First-principles data

NiRuF6 (R-3) / r2SCAN+U / maximum atomic magnetic moment μ_max: 1.73 μB / saturation magnetization: 0.00 T / energy of the lowest non-ferromagnetic order relative to the ferromagnetic state: -13 meV per magnetic atom
Sr4Mn4O11 (Cm) / r2SCAN+U / maximum atomic magnetic moment μ_max: 3.04 μB / saturation magnetization: 0.00 T / energy of the lowest non-ferromagnetic order relative to the ferromagnetic state: -50 meV per magnetic atom
Ca3Fe2O5Cl2 (Imm2) / r2SCAN+U / maximum atomic magnetic moment μ_max: 3.78 μB / saturation magnetization: 0.00 T / energy of the lowest non-ferromagnetic order relative to the ferromagnetic state: -309 meV per magnetic atom
MnRhGe (Pnma) / r2SCAN / maximum atomic magnetic moment μ_max: 3.89 μB / saturation magnetization: 1.02 T / Fermi-level spin polarization magnitude: 3 %